Computed values

Nb2Ru3Al (space group P4/mmm), (110) surface, 8.8 Å film
functional: MS0
calculated band gap E_g: 0.00 eV

VCrFe2 (space group F-43m, #216), Ru substituting for Fe (next to 4 Cr and 4 Fe), Ru doping level: 25%
functional: r²SCAN
remark: doubtful
electronic DOS in a window of about ±0.4 eV centered on the Fermi energy: 0.766 states/eV per atom
spin polarization ratio near the Fermi energy: 20.89 %
cell spin magnetic moment: 7.304 Bohr magnetons
largest local magnetic moment (spin contribution): 2.680 Bohr magnetons

Rb4Mg4Bi3As (space group I4mm, #107)
functional: SCAN+rVV10
remark: doubtful: it includes the strain energy of another functional's geometry
ΔE_mix vs. P4/nmm RbMgAs and P4/nmm RbMgBi: 14.39 meV per atom

SnGe11 (space group P31m, #157), neutral vacancy on the Ge sublattice (site 5 of 5), 36-atom simulation cell, Ge-rich chemical potentials
functional: MACE-MPA-0 (machine-learned potential)
ΔE_f: 2.03 eV

Y2NiIn (110) (space group P4/mmm, #123), 4.8 Å thick layer
functional: HSE06
calculated band gap E_g: 0.00 eV

Mg5Rh6Cu (space group C2/m, #12), Fe substituting for Rh (next to 2 Cu, 6 Mg and 6 Rh), site fraction 1/12
functional: r²SCAN
substitutional energy: 0.56 eV

BaV2O6 (space group C2/m), neutral O vacancy (site 2 of 3), 27-atom cell
functional: DD-r2SCANH
calculated E_LUMO − E_HOMO: 2.889 eV
cell spin magnetic moment: 2 Bohr magnetons
largest local magnetic moment (spin contribution): 0.712 Bohr magnetons

Ta8Cr (space group I4/mmm)
functional: HISS
electronic DOS in a window of about ±0.2 eV centered on the Fermi energy: 0.938 states/eV per atom

zinc(II) oxide (space group F-43m, #216)
functional: HSE06
calculated widest gap in the density of states around E_F: 2.381 eV
calculated E_LUMO − E_HOMO: 2.381 eV
measured: band gap = 3.27 eV (zinc blende)

Mg2SeI2 (space group R-3m, #166), 2D sheet, 3 monolayers
functional: r2SCAN+D3(BJ)
ionization potential (IP): 6.42 eV

Sn4PbGe3Se2Te6 (space group Pm, #6)
functional: PET-MAD-S 1.6 (machine-learned potential)
formation energy per atom: -0.24 eV atom⁻¹

Hg6SeSTe4 (space group Cm, #8)
functional: mBEEF
ΔE_mix vs. Cm Hg3SeTe2 and Cm Hg3STe2: 0.480 meV per atom

Sn2PtSe6 (space group R-3, #148), 2D sheet, 2 monolayers
functional: r2SCAN+rVV10
remark: doubtful: two programs disagree under rev-vdW-DF2
calculated band gap E_g: 1.50 eV

double perovskite Bi2MnNiO6 (space group P2_1/c, #14)
functional: r²SCAN
lattice constant a: 5.358 Å
cell length b: 5.588 Å
c-axis length: 9.347 Å

Rh2NiAl4 (0001) (space group R-3m, #166), 13.3 Å thick layer
functional: HSEsol
calculated band gap E_g: 0.00 eV

Hf3Zr2SSe9 (space group P3m1), neutral Zr-on-Hf antisite (site 1 of 3), 45-atom cell, from the pure elements
functional: optB88-vdW
remark: doubtful: it includes the strain energy of another functional's geometry
ΔE_f: -0.03 eV